DFT results

| crystal | symmetry | case | theory | result |
|---|---|---|---|---|
| SmCu4P2 | P42/mnm | - | r2SCAN meta-GGA | ΔH_f -0.60 eV per atom |
| ordered Sn0.125Ge0.875O2 | Pmmm | (332) facet | r2SCAN meta-GGA | specific surface energy 1.36 J m⁻² |
| Rb16Hg7TiF32 | P4/mmm | - | r²SCAN0 | ΔH_f -2.54 eV per atom |
| Au6InAl2 | C2/c | (10-1) facet | r²SCAN+rVV10 | vacuum work function 4.53 eV |